1. α-cristobalite SiO2(101) with a single-silanol density of 4.9 nm⁻², band of the Si-O stretch of OH bonded to Si (mixed with the bend of OH bonded to Si; motion of the slab's own bonds; the higher in wavenumber of 2 such; 4 modes per cell) at the reacting site after the step O-H* + Si(nPr)(OMe)3 → O-Si(nPr)(OMe)2* + MeOH, 1.6 nm² cell: rev-vdW-DF2 (remark: such values missed their lab check in r2SCAN+rVV10; the product may have lower forms) harmonic vibrational frequency (intensity-weighted average) 943 cm⁻¹